Calculated properties

Calculations on the ligand transfer Cl* + Hdmae → dmae* + HCl (dmae = 2-dimethylaminoethoxide), which hands dmae to a top Cu atom (originally bonded to 3 Cl) on CuCl(110) facet (1.60 nm² surface cell) with HSE06-D3(BJ)//r2SCAN+rVV10 (remark: r2SCAN+rVV10 missed its lab check on barriers; a bond has opened before the start, over an unknown barrier; a lower path may exist; other bonds change too; the product has a lower form; the saddle may be that of another motion; the whole slab distorted, so it may not be the real surface) yield an overall energy barrier, desorption included (largest energy rise from any state to any later state) of 2.49 eV.